First-principles data

TaAl3 (tantalum trialuminide) (I4/mmm, no. 139), D022 structure, under a constant hydrostatic tension of 2 GPa, in tension along [001], other stresses relaxed, stress and strain counted from the hydrostatic state by r²SCAN (remark: past the first instability in r2SCAN) => separation of the tantalum–aluminum neighbours most extended by the load at 30% applied tensile strain 3.358 Å